compound, symmetry, case, method, remark, result
Cu3NiSe4, No. 215, -, MACE-MPA-0 (machine-learned potential), -, bulk modulus B 27 GPa
CuInSn, P42/mmc, "(101) surface, 7.3 Å film", HSE12, doubtful: it includes the strain energy of another functional's geometry, γ_surf 0.64 J/m^2